Calculated properties

formula & symmetry & case & measured & theory & remark & heat of formation [eV/atom] \\
\hline
Au$_7$Pd$_3$Sn$_2$Bi$_3$ & P3m1, #156 & - & - & PET-OMAD-S (machine-learned potential) & - & -0.08 \\
2H-silicon carbide & - & B4-type starting model & SiC (β, cubic, F-43m): formation enthalpy = -65.3 kJ/mol, or -0.338 eV/atom (298 K) & PBE & doubtful: it includes the strain energy of another functional's geometry & -0.27 \\
ZnCdIn4O8 & F-43m & - & - & PBEsol & - & -1.55 \\
MoReS$_4$ & P$\bar{6}$m2, #187 & - & - & r²SCAN & doubtful: it includes the strain energy of another functional's geometry & -0.65 \\
In$_3$As$_2$Sb & Cm, #8 & - & - & LAK & doubtful: it includes the strain energy of another functional's geometry & -0.37 \\
Ge$_2$ZrTiO$_6$ & I4mm, #107 & - & - & PBEsol & - & -2.26 \\
Ta$_3$NbS$_{10}$ & Pmm2, #25 & - & - & PBEsol & doubtful: it includes the strain energy of another functional's geometry & -0.72 \\
HInO$_2$ & Pmn2$_1$, #31 & - & - & LDA & - & -1.76 \\
InGe$_2$SbTe$_5$ & P3m1, #156 & - & - & rVV10 & - & -0.14 \\
TaMoCN & R3m & - & - & PBE & doubtful: it includes the strain energy of another functional's geometry & -0.56 \\
Ga$_6$N$_5$P & Cm, #8 & - & - & LDA & doubtful: it includes the strain energy of another functional's geometry & -0.72 \\
BaPbTi$_2$O$_6$ & P4/mmm, #123 & - & - & r2SCAN+rVV10 & - & -3.04 \\
Ti$_3$TlNi$_4$O$_{12}$ & R$\bar{3}$, #148 & - & - & PBE+U & - & -2.00 \\
SrCaGaSbO$_6$ & I$\bar{4}$, #82 & - & - & PBEsol & - & -2.34 \\
SrLa$_2$Cr$_2$O$_7$ & I4/mmm, #139 & - & - & PBE+U & - & -3.17 \\
Zn$_4$SSe$_3$ & Cm, #8 & - & - & MACE-MPA-0 (machine-learned potential) & - & -0.74 \\